Simulation summary

DD-r2SCAN predicts that a pair made of Al incorporated on the Zn sublattice and a Zn vacancy defect in monoclinic InGaZnO4 in P2/m, monoclinic (ordered cation arrangement, net magnetization 1 μB (q = 0), 0 μB (q = -1)) (remark: one charge is never the lowest (negative U); such values missed their lab check) has an energy released on relaxing charge state 0 from the equilibrium geometry of charge state -1 to its own of 1.09 eV, a Huang–Rhys factor in charge state 0, starting from the geometry of charge state -1 of 40, a ħω_eff, charge state q = 0, along the 0/-1 configuration coordinate of 23 meV, an energy released on relaxing charge state -1 from the equilibrium geometry of charge state 0 to its own of 1.55 eV, a Huang–Rhys factor in charge state -1, starting from the geometry of charge state 0 of 43 and a ħω_eff, charge state q = -1, along the 0/-1 configuration coordinate of 33 meV. G0W0@ωB97X-D3(BJ)//ωB97X-D3(BJ) predicts that gaseous Fe(CO)3(py) (name: tricarbonyl(pyridine)iron) (remark: not checked against measurements) has a binding energy of occupied level 19, counted from the highest, with levels of like energy grouped of 17.1 eV, a binding energy of occupied level 20, counted from the highest, with levels of like energy grouped of 17.2 eV, a binding energy of occupied level 21, counted from the highest, with levels of like energy grouped of 17.8 eV, a binding energy of occupied level 22, counted from the highest, with levels of like energy grouped of 18.2 eV, a binding energy of occupied level 23, counted from the highest, with levels of like energy grouped of 18.8 eV and a binding energy of occupied level 24, counted from the highest, with levels of like energy grouped of 21.6 eV. harmonic transition-state theory on RPBE//rev-vdW-DF2 gives RhH(CO)4* → Rh(CO)4* + H* on Rh(111) precovered with 7.9 CO/nm² (surface cell area 1.01 nm²) (remark: a bond is so stretched that an adsorbate may be little more than its pieces; a ligand is bound by another atom than usual; a pose with a barely broken bond is lower; an adsorbed state may be short-lived; only an estimate, as no saddle converged; may be too fast, as any rise to the separated fragments isn't counted) a base-10 logarithm of the forward reaction rate constant in s⁻¹ at 200 °C of 13.0, a base-10 logarithm of the forward reaction rate constant in s⁻¹ at 300 °C of 13.1 and a base-10 logarithm of the forward reaction rate constant in s⁻¹ at 400 °C of 13.1. r2SCAN predicts that InGaZnO4 (R3m) with W on 25% of the Zn sites (3.1×10²¹ cm⁻³) (crystal with Ga and Zn in separate layers, periodic array of neutral dopants, at the undoped r2SCAN lattice, second-lowest competing form, site symmetry 3m) (remark: not checked against measurements) has an energy relative to the preferred form with site symmetry m of 0.22 eV, an interatomic distance from W averaged over its first nearest neighbors (1NN) of 2.027 angstrom, a shortest nearest-neighbour bond length at the tungsten atom of 1.971 angstrom, a max. W NN distance of 2.191 angstrom, a shift of W away from its nominal lattice site of 0.12 angstrom and a total magnetization per dopant atom of 2.43 μ_B.